Calculated properties

Ba₂SrPbSe₄ in #10 was studied in PET-OMat-S (machine-learned potential), where its bulk elastic modulus equals 39 GPa.
Ta₈Cu in #139 was studied in DFT-PBEsol, where its bulk elastic modulus equals 201 GPa.
LaSn₂Sb in #123 was studied in MACE-MPA-0 (machine-learned potential), where its bulk elastic modulus equals 56 GPa.
Within PET-MAD-S 1.6 (machine-learned potential), KCsLi₂S₂ in #99 is found to have a bulk elastic modulus of 23 GPa.
Ti₄O₂PSe in #187 was studied in DFT-PBEsol, where its bulk elastic modulus equals 176 GPa.
TiRuGa in #189 was studied in DFT-PBEsol, where its bulk elastic modulus equals 194 GPa.
TiTaWCu in #216 was studied in PET-MAD-S 1.6 (machine-learned potential), where its bulk elastic modulus equals 170 GPa.
Sr₆Bi₃IBr₂ in #12 was studied in DFT-PBEsol, where its bulk elastic modulus equals 23 GPa.